Computed values

Formula  Symmetry  System  Functional  Remark  Result
Ti2AlN  P63/mmc  Mn on N's site  RPBE on r²SCAN geometries  not checked against measurements  solution energy of Mn relative to bulk Mn and N2 7.12 eV
added Li atom in a-W2C  -  initially placed in the largest voids and relaxed, averaged over sites  r2SCAN  not checked against measurements; a learned potential made the glass; the glass settled further at some sites  heat of solution relative to bulk Li -0.09 eV
Mo2N  I41/amd  Cr on Mo's site  RPBE on r²SCAN geometries  not checked against measurements; the host's order may not be its lowest; the perfect host can distort, which makes this less sure; may not be converged with the cell's size  Cr impurity formation energy, referenced to bulk Cr and bulk Mo -0.31 eV
pentatitanium trisilicide (Ti5Si3)  P63/mcm, #193  point defect Y_Ti, most stable of the symmetry-inequivalent sites  RPBE on r²SCAN geometries  not checked against measurements  Y impurity formation energy, referenced to bulk Y and bulk Ti 0.80 eV
hafnium nitride (HfN)  Fm-3m, #225  point defect Pd_i  PBEsol on r²SCAN geometries  not checked against measurements; it pushes an atom of N off its site  heat of solution of Pd from bulk palladium 8.87 eV
sp²-bonded a-BN with one extra Rh atom  -  total cell charge 0, mean over cells of the lowest-energy site  r²SCAN+rVV10 on r²SCAN geometries  not checked against measurements; the glass is a bond-switching model; the guest binds to a flaw of the glass in some cells; the glass settled further in some cells  heat of solution relative to bulk Rh 1.17 eV; dissolution energy with respect to a free Rh atom -4.62 eV
titanium monosilicide (TiSi)  Pnma, #62  point defect Hf_Ti, chemical potentials bounded by the elemental phases or spontaneous vacancy formation, competing compounds not considered  r2SCAN  not checked against measurements  Hf impurity formation energy in the Ti-rich limit, referenced to bulk Hf 0.07 eV; Hf impurity formation energy in the Si-rich limit, referenced to bulk Hf -1.54 eV
zirconium diboride (ZrB2)  P6/mmm, #191  point defect Cr_Zr  RPBE on r²SCAN geometries  not checked against measurements; may not be converged with the cell's size  Cr impurity formation energy, referenced to bulk Cr and bulk Zr 3.23 eV
MoP  P-6m2  B trapped at a vacancy of Mo, B next to 3 P and 3 Mo, including the vacancy's formation, B taken from α-rhombohedral B, removed Mo referred to the pure element  r2SCAN  not checked against measurements  solution energy E_sol excluding zero-point energy 3.95 eV
scandium trialuminide (Al3Sc)  Pm-3m, #221  point defect Ca_Al  PBEsol on r²SCAN geometries  not checked against measurements  Ca impurity formation energy, referenced to bulk Ca and bulk Al 1.96 eV
added Ru atom in a-In2O3  -  total cell charge 0, mean over cells of the lowest-energy site  r2SCAN  not checked against measurements; a learned potential made the glass; charge or spin leaves the guest in some cells  heat of solution relative to bulk Ru 0.72 eV
titanium diboride (TiB2)  P6/mmm, #191  point defect N_i, minimum-energy position, for NH3 decomposing to dissolved N and free H2  RPBE on rescaled r²SCAN geometries  not checked against measurements  solution energy E_sol excluding zero-point energy 5.70 eV; ZPE-corrected solution energy (ZPE from r2SCAN) 5.33 eV
extra Ni atom in borophosphosilicate glass with 3 B and 2 P per 14 Si  -  total cell charge 0, mean over cells of the lowest-energy site  DD-PBE0 on r²SCAN geometries  not checked against measurements; the glass is a bond-switching model; an electronic state is unsure; this method may prefer other sites  dissolution energy with respect to a free Ni atom -0.85 eV
Mg interstitial defect in hydrogenated a-C with 36 at.% H  -  total cell charge 0, mean over cells of the lowest-energy site  DD-PBE0 on r²SCAN geometries  not checked against measurements; the glass is a bond-switching model; the glass settled further in some cells  dissolution energy with respect to a free Mg atom -0.15 eV
IrSi  Pnma  Br trapped at a vacancy of Si, Br next to 6 Ir and 4 Si, including the vacancy's formation, Br taken from HBr with release of H2, removed Si referred to the pure element  RPBE on rescaled r²SCAN geometries  not checked against measurements  solution energy E_sol excluding zero-point energy 4.67 eV; ZPE-corrected solution energy (ZPE from r2SCAN) 4.67 eV
rhodium silicide (RhSi)  Pnma, #62  point defect Ga_i  PBEsol on r²SCAN geometries  not checked against measurements; it pushes an atom of Si off its site  heat of solution of Ga from bulk gallium 2.50 eV